Computed values

Compound  Case  Theory  Remark  E_TS − E(separated reactants) [eV]  E_TS − E_IS, with the adsorbed state as initial state (IS) [eV]  Shift of the transition-state energy by the inhibitor, inhibited less uninhibited surface, each at its best site [eV]
amorphous Si3N4 with surface densities of 4.3 NH2 and 4.3 NH per nm²  reaction Ru(dmbd)(CO)3 → Ru(dmbd)(CO)2* + CO (Ru(dmbd)(CO)3 = tricarbonyl(2,3-dimethylbutadiene)ruthenium) at a full inhibitor layer of acetylacetone (enol) (bound by Hacac + NH2* → C5H7O2* + NH3; 3.4 per nm²), 1.16 nm² cell  r²SCAN+rVV10  not checked against measurements; a structure isn't fully relaxed; from a constrained structure, not a true saddle; its edge-sharing tetrahedra may be unusually reactive; one patch of a glass that a learned potential made; the slab has a lower form  7.12  7.71  6.12